Computed values

According to PBEsol on HSE06 geometries, an In-on-Sn substitution adjacent to an In-on-Sn substitution in rutile tin dioxide [P4₂/mnm] (0 charge state, spin-1, near-Cs symmetry) (remark: not a gapped ground state in this method) has a total indium spin population of -0.01 electrons, a total oxygen spin population of 2.05 electrons and a total tin spin population of -0.04 electrons.